Simulation summary

Formula & Symmetry & System & Functional & Result & experiment \\
\hline
orthorhombic ordered Hg0.25Mg0.75Te & Amm2 & - & r2SCAN+D4 & lowest zone-centre optic mode frequency (negative when imaginary) 23.46 cm⁻¹ & - \\
scheelite-type MoSrO4 & I41/a & +0.75% isotropic strain within the (001) plane & GGA-PBEsol & lowest zone-centre optic mode frequency (negative when imaginary) 93.22 cm⁻¹; average ε∞ 3.727; polarization-averaged long-wavelength refractive index 1.931; extraordinary minus ordinary refractive index 0.005 & unstrained MoSrO4 (I41/a): refractive index = 1.91 (at 589 nm) \\
B2 NiAl & Pm-3m & +3% shear strain between [110] and [001] & EAM (force field) & lowest zone-centre optic mode frequency (negative when imaginary) 306.0 cm⁻¹ & - \\
orthorhombic ZnBaO2 & Cmcm & (010) plane strained biaxially by +2%, remaining dimensions unchanged & r²SCAN & lowest zone-centre optic mode frequency (negative when imaginary) 73.50 cm⁻¹; average ε∞ 4.120; polarization-averaged long-wavelength refractive index 2.030 & - \\
tetragonal AlNi4Co2Ge5 & I4/mmm & - & r²SCAN & lowest zone-centre optic mode frequency (negative when imaginary) 57.96 cm⁻¹ & - \\
orthorhombic HfCaO3 & Cmcm & - & r²SCAN & lowest zone-centre optic mode frequency (negative when imaginary) 59.86 cm⁻¹ & - \\
orthorhombic ZrSi2 & Cmcm & -1% isotropic strain within the (001) plane & r²SCAN & lowest zone-centre optic mode frequency (negative when imaginary) 157.0 cm⁻¹ & - \\
tetragonal LiZr5 & P4/mmm & - & MACE-MPA-0 (machine-learned potential) & lowest zone-centre optic mode frequency (negative when imaginary) 50.84 cm⁻¹ & - \\